Task: estimate the B1WC result for Er_Al in Rh2O3(II)-type aluminum oxide (1 of 16 replaced).
Answer: calculated HOMO-LUMO gap 5.497 eV, total spin magnetic moment of the cell 3 Bohr magnetons and largest atomic spin magnetic moment 2.944 Bohr magnetons